AlCl3 in R-3c, temperature: 300 / Boltzmann equation in r2SCAN / directionally averaged lattice contribution to the thermal conductivity at 300 K (DFT, r2SCAN) 4.6 W/(m·K) / smallest principal value of the lattice thermal conductivity tensor at 300 K from the Boltzmann transport equation with r²SCAN 3.81 W/(m·K) / ratio of κ_L in the most conductive direction to that in the least conductive at 300 K (Boltzmann transport, r²SCAN) 1.62 / ⟨Γ/ω⟩ (phonon BTE, r2SCAN, 300 K) 3.19 % / r2SCAN BTE coherent share of κ_lat at 300 K 9.24 %
AgTl₂BrCl₂ in P1 / DFT (r2SCAN) / magnetic moment 0.00 μB/atom
AlSr₂GeO₆ in Fm3̄m / DFT (r2SCAN) / shear modulus G 109 GPa / Young's modulus of elasticity 272 GPa
CdCs₂GeTe₄ in C2/c / r2SCAN+rVV10 / crystal density 4.82 g/cc / decomposition energy ΔE_d (compound minus competing phases) 13 meV atom⁻¹ / crystal binding energy relative to isolated atoms 2.86 eV per atom
GaScYSbO₇ in Ima2 / hybrid DFT (HSE06) / theoretical band gap E_g 4.57 eV
MgGe in P4/mmm / r2SCAN, for the best-conducting or the mean polarisation / lowest plasmon energy for the most conductive or the average polarisation 14.67 eV
lanthanum gadolinium oxide (LaGdO₃) in Pna2₁ / DFT (r2SCAN) / crystal density 7.23 g/cc / decomposition energy ΔE_d (compound minus competing phases) 36 meV atom⁻¹ / crystal binding energy relative to isolated atoms 6.96 eV per atom
Be19CrO20 in P-4m2 / r2SCAN+U / mean atomic volume 7.0 Å³/atom
Sr3PbTe4 in Pm-3m, (210) surface / r2SCAN+rVV10 / surface energy γ 0.57 J/m^2
Zr₂S₃ in R3̄ / r2SCAN+rVV10 / formation energy -1.84 eV per atom
Lu₃SiSe₂ in Immm, spin-orbit: if heavy / Ziman's formula (on r2SCAN's electron-phonon coupling, with PBEsol's spin-orbit correction) / d ln ρ_e-ph/dT at T = 300 K (r2SCAN, SOC-corrected where applicable) 0.359 % per K
Ta₄Si₂C₅ in R3̄m / DFT-PBEsol / mean atomic volume 11.2 Å³/atom
WCu₆O₁₂ in R3̄ / DFT (r2SCAN) / mean atomic volume 11.1 Å³/atom
MoIrO₄ in Cmmm / r2SCAN+U / crystal density 8.81 g/cc / decomposition energy ΔE_d (compound minus competing phases) 10 meV atom⁻¹ / density of states at the Fermi level 0.15 per eV per atom
BiAgNdLi₂ in P4/nmm, compare: mixture / RPBE against the same mixture / RPBE energy relative to the mixture of competing phases 7 meV atom⁻¹
Ga4SnSb2Te in I-42m / r2SCAN+rVV10 / crystal density 5.51 g/cc / decomposition energy ΔE_d (compound minus competing phases) 21 meV atom⁻¹ / crystal binding energy relative to isolated atoms 3.15 eV per atom
calcium antimonide (Ca₃Sb₂) in P2₁3 / r2SCAN+rVV10 / formation energy -1.09 eV per atom [experiment: Ca3Sb2 (La2O3 type (D5_2), P-3m1): formation enthalpy = -1.51 eV/atom (298 K)]
IrGaGe in P4mm / DFT (r2SCAN) / magnetic moment 0.00 μB/atom
nickel antimonate (NiSb₂O₆) in P4₂/mnm / hybrid DFT (HSE06) / band strength A of the most intense infrared absorption with the HSE06 hybrid functional 1926 km/mol per formula unit / ΣI_IR/V (all modes, HSE06) 64.38 km/mol per Å³ / fraction of the total IR intensity in the strongest line (HSE06) 30 % / highest zone-centre vibrational wavenumber from HSE06, excluding the LO shift 816 cm⁻¹
Zr6TiN6H2 in R-3m / DFT (r2SCAN) / bulk modulus 236 GPa
Os4AlSi3 in P4/mmm / G₀W₀@r2SCAN / G0W0 quasiparticle lifetime of electrons 2 eV above the Fermi level 14.1 fs / single-shot GW inelastic MFP of excited electrons at 2 eV 5.3 nm / single-shot GW inelastic MFP of excited electrons at 5 eV 3.0 nm / hot-hole lifetime at 2 eV (G0W0) 7.7 fs / G0W0 hole inelastic mean free path at 2 eV 3.4 nm
digallium pentatelluride (Ga₂Te₅) in C2/m, temperature: 300 / r2SCAN+rVV10 / lattice contribution to the c-axis thermal conductivity at 300 K from Boltzmann transport theory at the r2SCAN level 1.19 W/(m·K)
Se₈S in P1 / DFT (r2SCAN) / formation energy 0.01 eV per atom
GeSi₈As₇ in P2/m / hybrid DFT (HSE06) / theoretical band gap E_g 0.94 eV